First-principles data

| Crystal | Space group | Method | Result |
|---|---|---|---|
| Nb2VB6 | R-3m | LDA (VWN) | mean density of states in a window of roughly ±0.4 eV centred on E_F 0.395 states/eV per atom |
| IrPd3 | Pm-3m | DFT-PBEsol | mean density of states in a window of roughly ±0.4 eV centred on E_F 1.430 states/eV per atom; isotropic shear modulus μ (Hill approximation) 97.23 GPa; isotropic Young's modulus in the Voigt–Reuss–Hill (VRH) scheme 258.1 GPa; highest phonon frequency at q = 0 for the cell used in the calculation 231.9 cm^-1; enthalpy of mixing ΔH_mix with respect to pure Fm-3m palladium and Fm-3m iridium 127.4 meV per atom; Voigt-Reuss-Hill Poisson ratio ν_VRH 0.327 |
| HfAl3 | Fmmm | DFT-r2SCAN | mean density of states in a window of roughly ±0.4 eV centred on E_F 0.305 states/eV per atom |
| fcc Ir | - | DFT-r2SCAN | mean density of states in a window of roughly ±0.4 eV centred on E_F 0.895 states/eV per atom |
| W | Im-3m | WC | mean density of states in a window of roughly ±0.4 eV centred on E_F 0.473 states/eV per atom |
| δ-HfN | - | LAK | mean density of states in a window of roughly ±0.4 eV centred on E_F 0.281 states/eV per atom |
| rocksalt ZrN | Fm-3m | LAK | mean density of states in a window of roughly ±0.4 eV centred on E_F 0.313 states/eV per atom |
| bcc In | - | DFT-PBEsol | mean density of states in a window of roughly ±0.4 eV centred on E_F 0.470 states/eV per atom; elastic tensor component C11 41.68 GPa; elastic tensor component C12 45.48 GPa; elastic tensor component C44 10.39 GPa; highest phonon frequency at q = 0 for the cell used in the calculation 90.81 cm^-1 |